DFT results

Compound  Space group  System  Functional  Remark  Result
β-Si3N4(0001) surface terminated with 6.0 NH2 and 6.0 NH per nm²  -  band of the antisymmetric Si-C stretch of CH3 bonded to Si (mixed with the rock of CH3 bonded to Si; one mode per cell) at the reacting site after the step N-H* + SiMe3Cl → N-SiMe3* + HCl, computational cell 1.5 nm² in area  rev-vdW-DF2  not checked against measurements; the product may have lower forms  per-cell infrared absorption intensity for light polarized normal to the surface 0.2 km/mol
HfO2  Pca21  interstitial H next to interstitial H, charge 0, C1 symmetry, local vibrational mode: the highest of 4, mainly a stretch of H-H  HSE06 at r²SCAN's lattice  -  harmonic vibrational frequency 4261 cm⁻¹
V_In with 3 added H near the a-Al2O3/a-In3GaZn2O8 interface  -  2.3 Å from interface 1 on the amorphous In3GaZn2O8 side  HISS  one site in one model; shallow levels aren't counted  thermodynamically stable charge state with EF at the valence band maximum of amorphous In3GaZn2O8 4 e; most stable charge state when EF lies at the CBM of a-In3GaZn2O8 0.00 e
clean Ru(0001)  -  reaction Ru(dmbd)(CO)3 → Ru(dmbd)(CO)2* + CO* (Ru(dmbd)(CO)3 = tricarbonyl(2,3-dimethylbutadiene)ruthenium) at a full inhibitor layer of butanal (bound by butanal → C4H7O* + ½ H2; 3.8 per nm²), less one molecule per cell,, supercell area 1.57 nm², p_gas = 10 Pa  transition-state theory on rev-vdW-DF2//r²SCAN+rVV10  not checked against measurements; a higher saddle may lie on the way; an unconfirmed saddle; the inhibitors move aside, over an unknown barrier; the rate leaves out the wait in a deeper state, so may be far too fast; with estimated vibrations  log10 of the net rate per site in s⁻¹ at 150 °C, ignoring competing reactions 4.2; log10 of the net rate per site in s⁻¹ at 250 °C, ignoring competing reactions 4.1; log10 of the net rate per site in s⁻¹ at 350 °C, ignoring competing reactions 3.9
ZrNiH3  Cmcm  r2SCAN structure, axes a < c < b  r²SCAN + Boltzmann transport with a constant mean free path  this method missed its lab check; a component's sign depends on the scattering that is assumed  ordinary low-field Hall coefficient RH for B ∥ a at 295 K (negative for electrons) -0.671 ×10⁻¹⁰ m³/C; ordinary low-field Hall coefficient RH for B ∥ b at 295 K (negative for electrons) 1.33 ×10⁻¹⁰ m³/C; low-field ordinary RH (295 K, H ∥ c) 1.95 ×10⁻¹⁰ m³/C; orientation-averaged normal Hall coefficient at 295 K (low field, negative for n-type conduction) 0.870 ×10⁻¹⁰ m³/C
θ-Al2O3  C2/m  migration of the Mg interstitial, path: the lowest for long-range travel along one line, charge +2  HSE06  a rival form or path lies close; not checked against measurements  migration volume (positive if pressure raises the barrier) 1.3 Å3; dE_m/dε for in-plane biaxial strain, (001) plane (ε > 0 in tension) -55 meV/%; slope of the hopping barrier versus tensile strain for uniaxial loading along [100] 1 meV/%
fluorinated bixbyite In2O3(111), with 3.4 F per nm²  -  reaction In* + 3 F* + 2 Sn(acac)2(g) → In vacancy + InF(acac)2(g) + 2 SnF(acac)(g) at a top In atom (originally bonded to 3 O and 3 F), 1.78 nm² cell  RPBE//r²SCAN+rVV10  r2SCAN+rVV10 missed its lab check on which materials etch  energy of the overall reaction per atom removed 2.06 eV
gaseous Zr(SiCl3)Cl3  -  name: trichloro(trichlorosilyl)zirconium  ωB97M-V without VV10//ωB97X-D3(BJ)  not checked against measurements  α_iso (static, electronic) 22.8 Å3
amorphous In-Ga-Zn oxide (In:Ga:Zn = 1:3:6)  -  O atom (bonded to 2 Ga and 1 Zn; 3.86 Å from the defect) at an O vacancy (charge +2; the missing O was bonded to 1 Ga and 3 Zn; nearest metals Zn at 2.2 Å, Ga at 2.5 Å, Zn at 2.6 Å, Zn at 2.7 Å and Zn at 3.4 Å)  r²SCAN  such values missed their lab check; a learned potential made the glass  ¹⁷O C_Q 5.06 MHz; EFG asymmetry parameter η 0.48
clean Si(100)-p(2×2) with buckled dimers  -  Cl atom (bonded to Si) of intact adsorbed SiMe2Cl2, adsorption density 0.85 nm⁻²  r²SCAN ΔSCF on r²SCAN+rVV10 geometries  not checked against measurements; at best metastable, as a reacted form is lower  core-level Cl 2p3/2 binding-energy shift (relative to Cl bonded to Si in gaseous SiMe2Cl2) -0.10 eV; initial-state part of the Cl 2p3/2 shift (relative to Cl bonded to Si in gaseous SiMe2Cl2) 1.15 eV; final-state (screening) part of the Cl 2p3/2 shift (relative to Cl bonded to Si in gaseous SiMe2Cl2) -1.25 eV
O atom occupying the N lattice site of a freestanding h-BN single layer  -  -  dielectric-dependent range-separated hybrid r²SCAN  the electrons may not be bound; such values missed their lab check  (0/-) CTL above the VBM 8.17 eV; ε(0/-1) vs. vacuum 0.32 eV
zincblende GaAs  F-43m  Ga-site Mn (Mn_Ga), total magnetic moment 4 μB for q = 0 and 5 μB for q = -1  HISS  depends on the cell's size  mass-weighted atomic displacement between the relaxed 0 and -1 charge states 1.05 amu^½ Å; peak atomic displacement for the 0/-1 charge-state pair 0.04 Å